Simulation summary

[r2SCAN+rVV10] ScPtAs [Pnma]: shear modulus of elasticity = 60 GPa, modulus of elasticity in tension = 160 GPa
[r2SCAN+rVV10] Na2BiIO6 [R-3]: formation energy = -1.19 eV per atom
[r²SCAN] HfAlC [P4/nmm]: mass density = 8.80 g cm⁻³, ΔE vs. competing phases = 124 meV atom⁻¹, atomisation energy per atom = 6.48 eV per atom, total density of states (TDOS) at EF = 0.30 per eV per atom
[r²SCAN] ScInN [P3m1]: theoretical bandgap energy = 0.00 eV